Simulation summary

near-interface V_O in a Hf₀.₅Zr₀.₅O₂/SiO₂/Si(001) heterostructure, 0.9 Å into the amorphous Hf0.5Zr0.5O2 from interface 3, the second interface of SiO2 with Hf0.5Zr0.5O2, at a site bonded to 1 Si + 2 Zr by HISS (remark: one site in one model; one charge is only metastable; the glass itself may hold the carrier; includes a wider rearrangement of the stack; not converged with the cell's size; a lower structure may be missing; the same calculation in HSE06 missed its lab check) => transition level above valence band of Si (+2/+1) 1.80 eV
an O vacancy with added H near the interface of Si4O5N2 on Si(001), 0.3 Å into the amorphous Si4O5N2 from interface 1 by r²SCAN (remark: one site in one model; the same calculation in HSE06 missed its lab check) => transition level above valence band of Si (+1/0) 0.50 eV
O vacancy close to the Si(110)/SiO₂ interface, layer: amorphous SiO₂, distance from interface 1: 0.2 Å, bonded atoms: 2 Si by HISS (remark: one site in one model; one charge is only metastable; not converged with the cell's size; the same calculation in HSE06 missed its lab check) => transition level above valence band of Si (+2/+1) -0.04 eV, transition level above valence band of Si (+2/0) -0.74 eV
H interstitial near the Si₃N₄–Si(001) interface, Δz = 2.1 Å into Si from interface 1, 1 Si bonded in the +1 state, 1 Si in the -1 state by TASK (remark: one site in one model; its depth differs with its charge; the same calculation in HSE06 missed its lab check) => transition level above valence band of Si (+1/0) 0.26 eV
H interstitial near the HfO₂–Si(001) interface, 0.9 Å into the Si from interface 1, the upper (001) face of Si against HfO2, bonded to 1 O at charge +1, bonded to 1 Si at charge -1 by HISS (remark: one site in one model; one charge is only metastable; the same calculation in HSE06 missed its lab check) => transition level above valence band of Si (0/-1) -0.02 eV
interstitial H near the interface of HfO2/SiO2 on Si(110), 5.2 Å into the amorphous HfO2 from interface 3, the second interface of SiO2 with HfO2, bonded to 1 O at charge +1, bonded to 2 Hf at charge -1 by TASK (remark: one site in one model; its depth differs with its charge; the same calculation in HSE06 missed its lab check) => transition level above valence band of Si (+1/-1) 0.45 eV